DFT results

Compound & Space group & Case & Method & Calculated energy gap [eV] \\
\hline
Li$_2$MgCl$_2$Br$_2$ & Cmmm & - & LDA & 4.95 \\
SiH$_4$ & I-43m & - & vdW-DF3-opt2 & 6.51 \\
LaPtSn$_2$Si & I4mm & with the lattice vectors of LaPtGe$_2$Si & AM05 & 0.00 \\
Fe3PtPd2Ni2 & Amm2 & +1% biaxial strain in the (010) plane & PBEsol & 0.00 \\
NiCu$_4$Ag$_2$In$_2$ & C2/m & with the lattice vectors of AuCu$_4$Ag$_2$In$_2$ & HSE06 & 0.00 \\
Mo4SSe3Te4 & Cm & at 4 GPa & PBE0@PBE & 1.39 \\
Nb$_5$S$_2$ & I4/mmm & - & optB88-vdW & 0.00 \\
Ta3Nb2Al6 & Cmmm & - & PBEsol & 0.00 \\
Fe$_3$Co$_4$Sn$_2$ & P-3m1 & with the lattice vectors of Fe$_3$Co$_4$Ge$_2$ & HSE06 & 0.00 \\
GaBN$_2$ & P3m1 & (0001) biaxial strain, ε = +2% & DSH & 5.20 \\
TaHf$_7$N$_4$ & P3m1 & (0001) biaxial strain, ε$_∥$ = +1.6%, ε$_⊥$ = 0 & r2SCAN+rVV10+SOC & 0.00 \\
LuSeO3F & P-1 & - & HSE06 & 5.51 \\
ZnAl$_2$C & R-3m & - & HSE06 & 0.00 \\
HgAg$_4$ & Immm & - & HSE06 & 0.00 \\
Ta$_3$Co$_5$ & Cmmm & pressurized to 4 GPa & PBEsol & 0.00 \\
Fe$_3$CoSi$_4$ & R3 & - & optB88-vdW & 0.00 \\